DFT results

r²SCAN on r²SCAN+rVV10 geometries gives the adsorbed product of the step AlMe3 → AlMe2* + Me* on bare (111)-oriented gold surface (coverage 0.86 per nm²) (remark: the real surface's full reconstruction is left out; the product may have lower forms) a surface work function in the presence of the adsorbate of 4.89 eV.

r²SCAN on r²SCAN+rVV10 geometries predicts that the adsorbed product of the step ZnEt2 → ZnEt* + Et* on bare (100)-oriented copper surface (coverage 0.99 per nm²) (remark: the product may have lower forms) has a surface work function in the presence of the adsorbate of 4.33 eV.

r²SCAN on r²SCAN+rVV10 geometries gives reacted Si(nPr)(OMe)3 (split into C5H13O2Si (on W) and CH3O (on W)) on bare (110)-oriented tungsten surface (coverage 0.67 per nm²) (remark: other products may be lower) a surface work function in the presence of the adsorbate of 3.89 eV.

r²SCAN on r²SCAN+rVV10 geometries gives intact adsorbed H2O2 on bare Co(0001) (coverage 1.19 per nm²) (remark: at best metastable, as a reacted form is lower) a surface work function in the presence of the adsorbate of 4.97 eV.